{"compound": "alpha-quartz SiO2", "system": "O_i–Sn_Si pair, charge +1, spin 1/2, about C1 symmetry, nucleus: Si with 4 O at 1.60 to 1.62 Å, 3.5 Å from the atom with the most spin", "method": "PBEsol on HSE06 geometries", "net spin on the atom (in its Voronoi cell) [electrons]": 0.000}
{"compound": "O vacancy with 2 N in place of 2 O beside it near the interface of amorphous Al2O3 on bixbyite In2O3(001)", "system": "0.0 Å from interface 1, on the bixbyite In2O3 side", "method": "HSE06", "remark": "one site in one model; includes a wider rearrangement of the stack; not checked against measurements", "passivation reaction energy (negative if exothermic) exchanging atoms with N2 molecules and O2 molecules (Fermi level at mid-gap of bixbyite In2O3) [eV]": 2.40}
{"compound": "bare CoSi2(111), ending in a Si-Co-Si trilayer", "system": "C atom (in C6H18N3Sn; bonded to 3 H and N; one of 6 alike) of reacted Sn(NMe2)4 (split into C6H18N3Sn (on Co and Si) and C2H6N (on Si)), coverage 0.91 per nm²", "method": "PBEsol ΔSCF on r2SCAN+rVV10 geometries", "remark": "its lab check passed, but had no case like this; other products may be lower", "core-level C 1s binding energy (from the Fermi level, calibrated to one measured line) [eV]": 285.55}
{"compound": "gas-phase ion-pair formation e⁻ + SnMe2(OH)2 → SnMe(OH)2⁺ + CH3⁻ + e⁻", "method": "CCSD(T)//ωB97X-D3(BJ)", "remark": "not checked against measurements", "thermochemical threshold energy at 0 K [eV]": 10.11}
{"compound": "amorphous In-Ga-Zn oxide (In:Ga:Zn = 4:1:1)", "system": "defect-free", "method": "LAK ΔSCF on r2SCAN geometries", "remark": "such values missed their lab check; a learned potential made the glass", "change in the mean binding-energy difference O 1s less In 3d (relative to crystalline In2O3, highest of 4 quenched samples) [eV]": 0.14, "scatter (1σ) of the change in the mean binding-energy difference O 1s less In 3d (over 4 quenched samples) [eV]": 0.09, "change in the mean binding-energy difference O 1s less Zn 2p (relative to crystalline ZnO, mean over 4 quenched samples) [eV]": -0.53, "change in the mean binding-energy difference O 1s less Zn 2p (relative to crystalline ZnO, lowest of 4 quenched samples) [eV]": -0.70, "change in the mean binding-energy difference O 1s less Zn 2p (relative to crystalline ZnO, highest of 4 quenched samples) [eV]": -0.42, "scatter (1σ) of the change in the mean binding-energy difference O 1s less Zn 2p (over 4 quenched samples) [eV]": 0.12}
{"compound": "polar orthorhombic (Pca21) Hf0.75Zr0.25O2 with Sr on 6.25% of the cation sites and compensating vacancies on 3.12% of the O sites", "system": "0 GPa, Hf23Zr7Sr2O62 quasirandom supercell, single configuration, single domain, 1-axis on the long axis, 3-axis on the polarization vector as defined from cubic fluorite", "method": "HSE06", "remark": "not checked against measurements", "piezoelectric constant d33 [pm/V]": -1.6, "piezoelectric constant d31 [pm/V]": -2.8, "piezoelectric constant d32 [pm/V]": -3.1, "piezoelectric constant d15 [pm/V]": -5.7, "piezoelectric constant d24 [pm/V]": 4.6, "piezoelectric constant d33,f of a clamped film (along c) [pm/V]": -3.37}
{"compound": "CH3CH2CH(a) → CH3CH2C(a) + H(a) on the Ru(10-15) facet", "method": "harmonic transition-state theory on r2SCAN+rVV10//rev-vdW-DF2", "remark": "the same calculation in rev-vdW-DF2 missed its lab check on barriers", "log10 of the forward rate constant in s⁻¹ (200 °C)": 12.5, "log10 of the forward rate constant in s⁻¹ (300 °C)": 12.6, "log10 of the forward rate constant in s⁻¹ (400 °C)": 12.7, "log10 of the backward rate constant in s⁻¹ (300 °C, per site at unit coverages)": 5.1}
{"compound": "amorphous InGaZnO_x (In/Ga/Zn molar ratio 1/1/4)", "system": "Zn atom (with a share of the trapped electrons; neighbours O at 1.91, 2.01 and 2.04 Å; nearest metal Ga at 2.50 Å; 3.28 Å from the defect) at interstitial H (charge -1; as a hydroxyl; nearest metals Zn at 2.5 Å, Zn at 2.5 Å, Zn at 2.5 Å, Zn at 2.6 Å and Zn at 3.1 Å)", "method": "r2SCAN ΔSCF", "remark": "not checked against measurements; a learned potential made the glass; metals trap two of the electrons, and in HSE06 such forms are almost never as stable as charge +1; without the cell's charged background, about 0.2 eV higher per unit of positive charge", "core-level Zn 2p binding-energy shift (relative to its element's mean in the defect-free film) [eV]": -0.06}
{"compound": "the gas-phase dissociative ionization e⁻ + PI → P⁺ + I + 2 e⁻", "method": "B2GP-PLYP-D3(BJ)//ωB97X-D3(BJ)", "remark": "not checked against measurements", "thermochemical threshold energy at 0 K [eV]": 12.47}
{"compound": "isolated system of one neutral hydrogen atom and one neutral strontium atom", "system": "collision: head-on, energy: CM frame, electronic state: lowest found", "method": "scalar-relativistic ωB97M-V", "remark": "not checked against measurements", "distance of closest approach (at 1000 eV) [Å]": 0.1773, "distance of closest approach (at 3000 eV) [Å]": 0.0933}
{"compound": "gas-phase reaction GeH3(tBu) → GeH4 + Me2C=CH2", "method": "ωB97M(2)//PBE0-D3(BJ)", "remark": "not checked against measurements", "reaction enthalpy at 298 K [kJ/mol]": 92.4}
{"compound": "the gas-phase dissociative ionization e⁻ + GeCl2(NMe3) → GeCl2⁺ + NMe3 + 2 e⁻", "method": "B2GP-PLYP-D3(BJ)//ωB97X-D3(BJ)", "remark": "not checked against measurements", "thermochemical threshold energy at 0 K [eV]": 11.32}
{"compound": "bare amorphous HfO2 surface", "system": "etch step CF4(g) → CF3 (on 1 O) + F (on 1 Hf) (CF4 breaking its C-F bond), surface area of 1.19 nm² per cell", "method": "transition-state theory on ωB97M-V//r2SCAN+rVV10", "remark": "not checked against measurements; one patch of a glass that a learned potential made", "log10 of the rate of crossing the barrier in s⁻¹ (from the gas at 1 Torr, per free site, 25 °C)": -22.2, "log10 of the rate of crossing the barrier in s⁻¹ (from the gas at 1 Torr, per free site, 250 °C)": -11.7, "log10 of the rate of crossing the barrier in s⁻¹ (from the gas at 1 Torr, per free site, 600 °C)": -6.0, "log10 of the rate constant of crossing the barrier in s⁻¹ (from the adsorbed state, 25 °C)": -19.0, "log10 of the rate constant of crossing the barrier in s⁻¹ (from the adsorbed state, 250 °C)": -5.6, "log10 of the rate constant of crossing the barrier in s⁻¹ (from the adsorbed state, 600 °C)": 1.6}
{"compound": "bare Mo(110)", "system": "ordered monolayer of the phosphonic acid C18H39O3P (R-PO(OH)2 → RPO3H* + ½ H2, R = octadecyl), 4.09 molecules per nm², 2 per cell", "method": "rev-vdW-DF2", "number of gauche bonds in the tails [per cell]": 0, "mean number of bonds to the surface [per molecule]": 3.5, "mean bond length from the molecule's O to the surface's Mo [Å]": 2.33}
{"compound": "am-InGaZnO4", "system": "O atom (bonded to 2 In and 2 Ga; 3.21 Å from the defect) at an O vacancy holding two H (charge +2; as one H on metal and a hydroxyl; the missing O was bonded to 2 In, 1 Ga and 1 Zn; nearest metals Ga at 2.0 Å, In at 2.2 Å, Zn at 2.5 Å, In at 2.5 Å and Zn at 3.2 Å)", "method": "HSE06 on r2SCAN geometries", "remark": "such values missed their lab check; a learned potential made the glass", "quadrupole coupling C_Q of ¹⁷O [MHz]": 3.98}
{"compound": "I41/amd TiO2 (anatase) as a freestanding (001) slab 6 cation layers thick", "system": "(2×2) surface cell of 57 Å², 1 H2O adsorbed per side", "method": "r2SCAN+rVV10", "remark": "not checked against measurements", "spacing between cation layers 1 and 2 (counted from the surface, mean of both faces) [Å]": 2.362, "spacing between cation layers 2 and 3 (counted from the surface, mean of both faces) [Å]": 2.388, "spacing between cation layers 3 and 4 (counted from the surface, mean of both faces) [Å]": 2.383}
{"compound": "free-standing 2H-MoTe2 monolayer with an adsorbed W atom", "method": "dielectric-dependent range-separated hybrid r2SCAN", "remark": "a charge is only barely stable", "most stable charge with Fermi level in mid gap [e]": 0.00, "highest stable charge [e]": 1, "lowest stable charge [e]": -1}
{"compound": "oxygen vacancy in amorphous In–Ga–Zn–O (In:Ga:Zn = 1:3:6)", "system": "sample #4 (154 atoms), Fermi level at the CBM, relative to ½O2", "method": "DD-PBE0", "remark": "a learned potential made the glass; not checked against measurements; corrected for the glass's own relaxation", "formation energy at the most stable site (charge +2) [eV]": 3.73}
{"compound": "amorphous InGaZnO_x (In/Ga/Zn molar ratio 5/1/3)", "system": "O atom (bonded to 4 In; to 3 In and 1 Zn without the defect; 3.95 Å from the defect) at interstitial H (charge +1; as a hydroxyl; nearest metals Zn at 2.4 Å, In at 2.7 Å, In at 2.9 Å, In at 2.9 Å and In at 2.9 Å)", "method": "HSE06 on r2SCAN geometries", "remark": "such values missed their lab check; a learned potential made the glass; includes a lasting rearrangement of the glass", "quadrupole coupling C_Q of ¹⁷O [MHz]": 2.38}
{"compound": "wurtzite Al0.67Sc0.33N with Ge on 12.5% of the cation sites and compensating vacancies on 4.17% of the cation sites", "system": "stress-free, one quasi-random Al24Sc16Ge6N48 cell", "method": "HSE06", "remark": "the same calculation in r2SCAN+rVV10 missed its lab check", "electromechanical coupling kt² [%]": 17.9}
{"compound": "reaction NiCp(NO)(g) + 2 SiH3N(CH3)2(g) → NiSi2(s) + CpH(g) + 2 CH3NCH2(g) + H2(g) + NH3(g) + H2O(g)", "method": "ωB97M(2) with measured sublimation enthalpies and rev-vdW-DF2's formation energy of the solid", "remark": "the same calculation in ωB97M-V missed its lab check", "reaction enthalpy at 298 K [eV]": -1.26}
{"compound": "C", "space_group": "Fd-3m", "system": "Y_C, defect charge -1, carrier-phonon scattering not included", "method": "HSE06 (partly with r2SCAN force constants) + T-matrix and Boltzmann transport", "remark": "the same calculation in r2SCAN missed its lab check on dopants that give free carriers; from a small supercell, whose images affect the defect strongly", "lattice thermal conductivity at 300 K (1e17 defects/cm³) [W/(m K)]": 2570, "lattice thermal conductivity at 300 K (1e18 defects/cm³) [W/(m K)]": 2360, "lattice thermal conductivity at 300 K (1e19 defects/cm³) [W/(m K)]": 1490, "lattice thermal conductivity at 300 K (1e20 defects/cm³) [W/(m K)]": 419}
{"compound": "cubic BAs", "space_group": "F-43m", "system": "vacancy of B, in its lowest form at each charge", "method": "HSE06", "remark": "the spin is unsure; not checked against measurements", "lowest principal value of the elastic dipole (positive if it expands the crystal) (charge -1, Fermi level at the valence band top) [eV]": -4.8, "middle principal value of the elastic dipole (positive if it expands the crystal) (charge -1, Fermi level at the valence band top) [eV]": -4.8, "highest principal value of the elastic dipole (positive if it expands the crystal) (charge -1, Fermi level at the valence band top) [eV]": 4.8}
{"compound": "reaction AlH2(Me-amd)* → AlH(Me-amd)* + H* on Ir(111)", "system": "Me-amd: N,N'-dimethylacetamidinate", "method": "RPBE//rev-vdW-DF2", "remark": "a bond is so stretched that an adsorbate may be little more than its pieces", "activation barrier from the adsorbed reactant [eV]": 0.12}